NbAu (P4/mmm) / DFT (r2SCAN) / absorption cross section per unit volume of a small sphere in water from 400 to 700 nm 16 μm²/μm³ / absorption cross section per unit volume of a small sphere in water from 700 to 1350 nm 5.0 μm²/μm³
Bi₂ZnSnO₆ (P2₁/c) / r2SCAN shifted to the HSE06 gap + SOC / E_onset (direct absorption, α = 1/μm) 3.66 eV / theoretical absorption onset relative to the band gap 0.10 eV / E_onset (direct absorption, α = 10/μm) 3.75 eV / absorption coefficient at 589 nm from direct transitions 0.00 per μm / η_max of an ideal 0.5 μm thick solar cell (direct transitions only) 0.7 %
LiTlAgCl₅ (C2/c) / r2SCAN+rVV10 / atomic volume 24 A^3/atom
CeYBr₃ (C2/m) / r2SCAN+rVV10 / atomic volume 31 A^3/atom
SrLa5In4 (P4/mmm) / DFT (r2SCAN) / NN La–In separation 3.35 Å / nearest-neighbour spacing d(Sr–Sr) 3.93 Å
LaCoGa (C2/m) / DFT (r2SCAN) / main component V_zz of the EFG tensor at La 8.53 ×10²¹ V/m² / asymmetry parameter of the electric field gradient at La 0.88 / magnitude of the La quadrupole coupling constant 42.5 MHz / highest La NQR frequency 8.35 MHz / main component V_zz of the EFG tensor at Co 8.89 ×10²¹ V/m² / asymmetry parameter of the electric field gradient at Co 0.30
KCuZrTe₂S (Cmcm) / r2SCAN+rVV10 / density of states at the Fermi energy 0.030 per eV per atom
Sc₄Rh₇Ge₆ (Im3̄m) / DFT (r2SCAN) / n(Ge 4p) per atom summed over filled states 2.9 / Ge 4p-band center vs. E_F (occupied states) -3.46 eV